Computed values

formula; space group; method; remark; E_mix (ref. Li2O and Na2O, both Fm-3m) [meV/atom]
Na7LiO4; P-43m; GGA-PBE; doubtful: the cell and its end members may not have kept one structure; 43.84